crystal  space group  system  theory  strain energy [meV/atom]  uniaxial stress (+ tensile, − compressive) [GPa]
marcasite FeTe2  Pnnm  +2% uniaxial strain along [010], other dimensions held  PBE  5.616  4.097